Simulation summary

When the (11$\bar{2}$0) face of BaSiF$_{6}$ (barium silicofluoride) in R$\bar{3}$m, No. 166 (film thickness 10.8 Å) is calculated with LDA (remark: doubtful: it includes the strain energy of another functional's geometry), the surface energy is 0.51 J/m2.
When the (101) face of LaRhAsF in P4/nmm, No. 129 (film thickness 7.3 Å) is calculated with HSE06 (remark: doubtful: it includes the strain energy of another functional's geometry), the surface energy is 1.05 J/m2.
When the (0001) face of CoCu$_{6}$ in R$\bar{3}$m, No. 166 (film thickness 14.4 Å) is calculated with PBEsol, the surface energy is 1.62 J/m2.
When the (10-11) surface of Ag2Al3 in R-3m (7.6 Å film) is calculated with r2SCAN, the surface energy is 0.98 J/m2.
When the (001) face of HfZrCuSi$_{4}$ in Cmcm, No. 63 (film thickness 3.7 Å) is calculated with HISS (remark: doubtful: it includes the strain energy of another functional's geometry), the surface energy is 1.67 J/m2.
We ran AM05 on the (11$\bar{2}$0) face of BaSnO$_{3}$ (barium tin oxide) in R$\bar{3}$, No. 148 (film thickness 8.5 Å) (remark: doubtful: it includes the strain energy of another functional's geometry) and found that its surface energy is 0.73 J/m2.
We ran rigid-ion Morse (force field) on the (11-20) surface of SrSnO3 in R-3c (5.8 Å film) (remark: doubtful) and found that its surface energy is 1.51 J/m2.
When the (100) face of TaNi$_{5}$ in Cmmm, No. 65 (film thickness 9.0 Å) is calculated with PET-OMat-S (machine-learned potential), the surface energy is 2.48 J/m2.
We ran PBEsol+U on the (0001) face of Li$_{2}$NiO$_{2}$ in P$\bar{3}$m1, No. 164 (film thickness 4.9 Å) and found that its surface energy is 0.56 J/m2.
When the (001) face of Mg$_{4}$In$_{3}$Ga$_{2}$ in C2/m, No. 12 (film thickness 8.9 Å) is calculated with MS-B86bl (remark: doubtful: it includes the strain energy of another functional's geometry), the surface energy is 0.66 J/m2.
When the (001) face of Hf$_{4}$AuS$_{8}$ in F$\bar{4}$3m, No. 216 (film thickness 5.2 Å) is calculated with HSE06 (remark: doubtful: it includes the strain energy of another functional's geometry), the surface energy is 0.49 J/m2.
When the (001) surface of InAs in P42/mnm (4.3 Å film) is calculated with PBEsol+D3(BJ) (remark: doubtful: it includes the strain energy of another functional's geometry), the surface energy is 0.69 J/m2. In experiments on InAs (F-43m), the surface energy is 0.43 J/m² (single crystal, (110) face, indentation).
We ran HSE06 on the (11$\bar{2}$0) face of CaPtAs in P$\bar{6}$m2, No. 187 (film thickness 6.3 Å) (remark: doubtful: it includes the strain energy of another functional's geometry) and found that its surface energy is 1.12 J/m2.
We ran LAK on the (100) face of Hg$_{3}$SSe$_{2}$ in Cmc2$_{1}$, No. 36 (film thickness 19.2 Å) (remark: doubtful: it includes the strain energy of another functional's geometry) and found that its surface energy is 0.17 J/m2.
When the (010) surface of Y6Au5Sn in Cmmm (15.2 Å film) is calculated with HSE06 (remark: doubtful: it includes the strain energy of another functional's geometry), the surface energy is 1.00 J/m2.
When the (010) face of TiSi2-type titanium digermanide (film thickness 8.5 Å) is calculated with PBEsol, the surface energy is 1.55 J/m2.
We ran EAM (force field) on the (110) face of TiTa in P4/mmm, No. 123 (film thickness 8.2 Å) and found that its surface energy is 1.92 J/m2.
When the (110) face of LaCoPdP$_{2}$ in P4/nmm, No. 129 (film thickness 6.2 Å) is calculated with r2SCAN, the surface energy is 1.33 J/m2.
We ran r2SCAN+SOC on the (11-20) surface of Ga3B2P3Sb2 in R3m (7.5 Å film) (remark: doubtful: it includes the strain energy of another functional's geometry) and found that its surface energy is 0.47 J/m2.
When the (010) surface of IrSiTe in P21/c (9.4 Å film) is calculated with LDA (remark: doubtful: it includes the strain energy of another functional's geometry), the surface energy is 1.64 J/m2.
We ran PBEsol on the (001) surface of Na4TlI5 in Immm (11.5 Å film) and found that its surface energy is 0.24 J/m2.
When the (11$\bar{2}$0) face of Mg$_{2}$Zn$_{3}$S$_{3}$Te$_{2}$ in R3m, No. 160 (film thickness 4.1 Å) is calculated with WC (remark: doubtful: it includes the strain energy of another functional's geometry), the surface energy is 0.41 J/m2.
When the (110) face of Ba$_{2}$Zr$_{3}$O$_{8}$ in C2/m, No. 12 (film thickness 5.7 Å) is calculated with PBEsol, the surface energy is 0.87 J/m2.
We ran r2SCAN on the (10-10) surface of Ti2Al in P63/mmc (7.8 Å film) and found that its surface energy is 2.41 J/m2.